Computed values

C4H7BrClNS2 (Cc); HSE06; mean distance from the Cl site to its 2 nearest neighbours: 2.440 Å
post-perovskite Fe₂O₃ (Cmcm, orthorhombic); r²SCAN; density of states within about 0.2 eV of the Fermi level: 0.232 states/eV per atom; spin polarisation near the Fermi level: 56.57 %; largest spin moment on one atom: 4.111 μB; vs experiment: Fe2O3 (hematite, R-3c): ordered moment 4.9 μB (for Fe, bulk)